Computed values

When the (11-20) surface of NaPrS2 [R-3m] (6.1 Å film) is calculated with PBEsol, the ionisation energy is 3.20 eV.

When the point defect I_Te (site 1 of 4) in HfZr2Se2Te4 [P1, triclinic] (1 in 16) is calculated with PET-MAD-S 1.6 (machine-learned potential) (remark: doubtful: it includes the strain energy of another functional's geometry), the energy of substitution is -0.49 eV.